When the reaction SiHCl3(g) → SiHCl2* + Cl* (dissociative adsorption; the two halves go to the two atoms of one dimer) at whichever two nearby dimer atoms give the lowest path (bare Si and bare Si) on bare Si(001)-(2×1) surface, biaxial strain +3.0% (2.51 nm² cell) is calculated with r2SCAN+rVV10, the formed Si-Si bond length in the final state (FS) is 2.33 Å and the product-state bond length of the newly formed Cl–Si bond is 2.08 Å.